Simulation summary

Q: What does r2SCAN+rVV10 give for Ti6N7 (space group No. 164)?
A: The formation energy from the elements is -1.79 eV atom⁻¹.

Task: estimate the r2SCAN+U+rVV10 result for VBO4 (space group No. 82).
Answer: ρ 2.64 g/cc and energy relative to competing phases 39 meV/atom

Task: estimate the PBEsol result for TbCrSi (space group No. 129).
Answer: G-modulus 42 GPa and modulus of elasticity 109 GPa

Q: What does r2SCAN give for the (0 1 0) face of Pb7Hf3O20 (space group No. 13)?
A: The E_surf is 1.15 J/m².

Q: What does r2SCAN give for the (100) surface of Rh2(TeO3)3 (space group Pnma)?
A: The H2O adsorption energy is -1.64 eV.

Task: estimate the r2SCAN result for ScCo2Ge (space group No. 225).
Answer: average volume per atom 13.2 Å³/atom

Task: estimate the r2SCAN result for Hf5Os8Ga5 (space group Cmmm).
Answer: ρ 16.23 g/cc, E_coh 6.67 eV atom⁻¹ and DOS at the Fermi level 0.24 per eV per atom

Q: What does r2SCAN+rVV10 give for CsRbPdGe2 (space group P42/mcm)?
A: The net magnetization is 0.00 Bohr magnetons per atom.

Task: estimate the r2SCAN result for Ba4Hf2TaO10 (space group No. 139).
Answer: formation energy from the elements -3.42 eV atom⁻¹

Q: What does r2SCAN+rVV10 give for the (01-11) face of Sc2CI2 (space group No. 164)?
A: The E_surf is 0.30 J/m².

Task: estimate the r2SCAN+rVV10, against HSE06's band edges result for an antimony substitutional on tellurium (SbTe) in ordered Mg0.75Cd0.25Te (space group No. 215).
Answer: depth of the donor charge transition level from the CBM 2.43 eV, acceptor charge transition level referenced to the VBM 0.97 eV, energy separation between the deepest defect level and the nearest band edge 0.97 eV, photon energy at the acceptor emission maximum 1.42 eV and classical capture barrier height in the configuration coordinate diagram 1.37 eV

Task: estimate the BEEF-vdW result for pyrochlore-type Sr2Bi2O7 (remark: the magnetic order is undecided).
Answer: net magnetization 0.03 Bohr magnetons per atom

Task: estimate the r2SCAN result for Nb7Ru6B8 (space group No. 71).
Answer: ρ 8.96 g/cc, energy relative to competing phases 170 meV/atom, E_coh 6.80 eV atom⁻¹ and DOS at the Fermi level 0.52 per eV per atom

Q: What does r2SCAN give for YAlN2 (space group No. 122)?
A: The average volume per atom is 12.8 Å³/atom.

Task: estimate the r2SCAN+rVV10 result for Zn3As2Se6 (space group No. 217).
Answer: ρ 4.67 g/cc, energy relative to competing phases 31 meV/atom and E_coh 2.96 eV atom⁻¹

Task: estimate the r2SCAN+rVV10 result for Bi2MgTe4 (space group No. 12).
Answer: ρ 6.85 g/cc, energy relative to competing phases 43 meV/atom and E_coh 2.86 eV atom⁻¹

Task: estimate the r2SCAN+U result for CuMnAsO4 (space group Cmcm).
Answer: average volume per atom 11.7 Å³/atom

Q: What does r2SCAN give for IrIn (space group Cmcm)?
A: The ρ is 14.48 g/cc, the energy relative to competing phases is 174 meV/atom, the E_coh is 4.80 eV atom⁻¹ and the DOS at the Fermi level is 0.50 per eV per atom.

Task: estimate the r2SCAN result for Ca8Cu8BiP7 (space group P-6m2).
Answer: formation energy from the elements -0.92 eV atom⁻¹

Q: What does r2SCAN give for La2SnO (space group No. 14)?
A: The formation energy from the elements is -2.02 eV atom⁻¹.

Task: estimate the r2SCAN result for CaY5Al3 (space group No. 62).
Answer: average volume per atom 26.9 Å³/atom

Q: What does r2SCAN give for the (1 0 0) face of CuZnPS4 (space group No. 82)?
A: The E_surf is 0.34 J/m².

Task: estimate the r2SCAN result for Mg3Al2Ge3P8 (space group P-4).
Answer: G-modulus 39 GPa and modulus of elasticity 100 GPa

Task: estimate the r2SCAN result for Hf2Ti6WN9 (space group R3m).
Answer: calculated Eg 0.00 eV

Task: estimate the HSE06 result for In4(P2O7)3 (space group No. 5).
Answer: calculated Eg 5.44 eV

Task: estimate the r2SCAN+U, for its lowest face result for Na3CuF6 (space group No. 206).
Answer: E_surf 0.52 J/m² and E_vac − E_VBM for this surface 7.05 eV

Q: What does r2SCAN give for TaW3C4 (space group No. 187)?
A: The average volume per atom is 10.7 Å³/atom.

Task: estimate the r2SCAN result for the (0 0 1) face of AuGe6P6 (space group No. 12).
Answer: E_surf 0.16 J/m²

Task: estimate the r2SCAN+rVV10 result for CaRuO4 (space group Pbcn).
Answer: average volume per atom 12.9 Å³/atom

Task: estimate the r2SCAN result for TaRhGe (space group Pnma).
Answer: G-modulus 101 GPa and modulus of elasticity 266 GPa

Task: estimate the r2SCAN result for RuSi2 (space group No. 139).
Answer: ρ 5.88 g/cc, E_coh 5.46 eV atom⁻¹ and DOS at the Fermi level 0.316 per eV per atom

Q: What does r2SCAN+rVV10 give for Sr5PtSe4 (space group No. 166)?
A: The average volume per atom is 30.0 Å³/atom.